Computed values

Compound	Symmetry	Case	Theory	Remark	E_vac − E_VBM [eV]
Al2SiTe	I-42d	(110) surface	r²SCAN+rVV10	-	5.2
Al2SnO4	Ama2	(100) surface	r²SCAN+rVV10	-	6.8
Cu2TcI6	P21/c	(011) surface	DFT-r2SCAN	-	5.8
SrNi2(AsO4)2	R-3	(0001) surface	r²SCAN+U	-	5.8
Ba3FeSbO7	I4mm	(100) surface	r²SCAN+U	-	4.1
cubic potassium hexahydridosilicate	Fm-3m	(111) surface	DFT-r2SCAN	-	4.0
Th2Al2C3	Pnnm	(031) surface	DFT-r2SCAN	-	3.0
Rb2LiMnH6	P-3m1	(10-10) surface	DFT-r2SCAN	-	1.7
Ag2CdSiS4	Pc	(010) surface	r²SCAN+rVV10	-	6.0
NiSb2O4	P42/mbc	(110) surface	r²SCAN+U	-	6.2
Sr3SnS4	Pmmm	(102) surface	DFT-r2SCAN	-	3.7
KScTe2	R-3m	(10-14) surface	DFT-r2SCAN	-	4.6
Na2HgGeSe4	I-4	(100) surface	DFT-r2SCAN	-	5.7
cubic spinel MgV2O4	-	(100) surface	DFT-r2SCAN	-	3.5
Gd(C6H4O3N)(SO4)·2H2O	P-1	(010) surface	r²SCAN+rVV10	-	6.6
BaYCuS3	Cmcm	(130) surface	DFT-r2SCAN	-	4.0
LiBa2Fe2N3	C2/c	(131) surface	DFT-r2SCAN	-	2.7
CdMnS2	P3m1	(11-20) surface	DFT-r2SCAN	-	6.0
Cs2P3	Fmmm	(111) surface	DFT-r2SCAN	-	2.5
Ga2Se5	C2/m	(20-1) surface	r²SCAN+rVV10	-	5.5
montebrasite (LiAl(PO4)(OH))	-	(110) surface	DFT-r2SCAN	-	6.0
NaZnP	P4/nmm	(001) surface	DFT-r2SCAN	-	2.4
In2AsP	P-4m2	(112) surface	r²SCAN+rVV10	-	5.2
PtCrSbO6	P42nm	(110) surface	r²SCAN+U	-	6.9
NaFeAlH6	P312	(0001) surface, spin-restricted	DFT-r2SCAN	-	2.5
monoclinic germanium arsenide	-	(20-1) surface	r²SCAN+rVV10	-	5.1
Ba3CrO6	Cmc21	(110) surface, spin-restricted	DFT-r2SCAN	-	3.8
inverse spinel NiFe2O4	Imma	(110) surface	r²SCAN+U	-	5.6
LiHo3GeS7	P63	(10-10) surface	DFT-r2SCAN	4f levels left out	5.4
Mn(BF4)2 (manganese(II) tetrafluoroborate)	Pnma	(001) surface	r²SCAN+U	-	9.1
Rb2PbS2	P21/c	(11-1) surface	DFT-r2SCAN	-	3.4
Na2AuBi	Cmcm	(100) surface	DFT-r2SCAN	-	2.5